Within WC, BaSrLaFeO6 (space group F-43m) (remark: not the ground state) is found to have a volume per atom of 14.3 Å³/atom. Sc2AgAl2 (space group P4/mbm) was studied in r2SCAN, where its electronic density of states near the Fermi level (within about 0.4 eV) equals 0.659 states/eV per atom. Zn3As2O8 (space group P-1) was studied in PBEsol, where its bulk modulus B equals 75 GPa. Within HSE06, the (110) surface of GdHg (space group Pm-3m) (7.8 Å thick) is found to have a magnetization M of 3.94 Bohr magnetons per atom.